{"compound": "c-Si", "system": "C-Cr pair (C_Si–Crᵢ), in its lowest form at each charge", "method": "DFT (r2SCAN)", "remark": "the pair may not be bound", "defect relaxation volume in charge state +1 at E_F = E_VBM [Å3]": -15.3, "relaxation volume for q = +1, E_F at the CBM [Å3]": -18.1, "biaxial strain coefficient of the defect formation energy ((001) plane, tensile positive), lowest value over all orientations, charge state +1, Fermi energy at the valence-band edge [meV/%]": 97, "largest (most positive) strain derivative of the formation energy among defect orientations, (001) biaxial tension, charge state +1, Fermi level at the valence band maximum [meV/%]": 156, "dE_f/dε for uniaxial stress ∥ [110] (ε > 0 in tension, q = +1, E_F = E_VBM, min. over orientations) [meV/%]": 46, "upper limit over orientations of the formation energy vs. tensile strain slope, uniaxial stress along [110], charge +1, Fermi energy at the valence band edge [meV/%]": 87}